{"formula": "a Σ5(310) grain boundary in Ir with S in hole 1 and N for its roomy atom, in a 2-fold cell", "xc": "r2SCAN (VASP, on a learned potential's structure, cutoff ev: 450, mesh ang: 24)", "segregation energy normalized by the number of defects [eV]": -1.56}